First-principles data

When NbRuC [P4/nmm] is calculated with GAM, the electronic DOS in a window of about ±0.4 eV centered on the Fermi energy is 0.653 states/eV per atom. We ran optB88-vdW on Ti3Cu2Al [P4/mmm] and found that its electronic DOS in a window of about ±0.4 eV centered on the Fermi energy is 1.066 states/eV per atom. When Ni substituting for Cu (next to 8 Al and 3 Co) in IrCoCu2Al6 [P3m1] (with 12.5% nickel) is calculated with r2SCAN+rVV10, the electronic DOS in a window of about ±0.4 eV centered on the Fermi energy is 0.288 states/eV per atom. When BaY2S3 [P-3m1] is calculated with optB88-vdW, the electronic DOS in a window of about ±0.4 eV centered on the Fermi energy is 0.398 states/eV per atom. When Li4Rh2AlGa [P-4m2] is calculated with SCAN+rVV10, the electronic DOS in a window of about ±0.4 eV centered on the Fermi energy is 0.280 states/eV per atom and the E_mix (ref. Li2RhGa and Li2RhAl, both F-43m) is -2.008 meV atom⁻¹. We ran PBEsol on Cu substituting for Ru in YRu2GeP [I4mm] (1 out of 10) and found that its electronic DOS in a window of about ±0.4 eV centered on the Fermi energy is 0.444 states/eV per atom. We ran PBEsol on Fe substituting for Pt (site 1 of 3) in Co4Pt5Zn [P4/mmm] (with 5% iron) and found that its electronic DOS in a window of about ±0.4 eV centered on the Fermi energy is 1.004 states/eV per atom, its spin polarization around the Fermi energy is -54.21 % and its highest spin moment of any atom is 2.811 Bohr magnetons. We ran PBEsol on C substituting for N (site 1 of 4) in Hf3Ti4N7 [R-3m] (with 14.3% carbon) and found that its electronic DOS in a window of about ±0.4 eV centered on the Fermi energy is 0.340 states/eV per atom. We ran GFN1-xTB (tight binding) on Pb substituting for Ti in corundum-type Ti2O3 [R-3c] (1 in 16) and found that its electronic DOS in a window of about ±0.4 eV centered on the Fermi energy is 1.492 states/eV per atom. We ran LDA on Ag2Zn2Sn [P4/mbm] and found that its electronic DOS in a window of about ±0.4 eV centered on the Fermi energy is 0.293 states/eV per atom. We ran HSE06 on Cu2PS4 [I-42m] and found that its electronic DOS in a window of about ±0.4 eV centered on the Fermi energy is 0.499 states/eV per atom. We ran PBEsol on Rh2AgZn3 [P4/mmm] and found that its electronic DOS in a window of about ±0.4 eV centered on the Fermi energy is 0.311 states/eV per atom.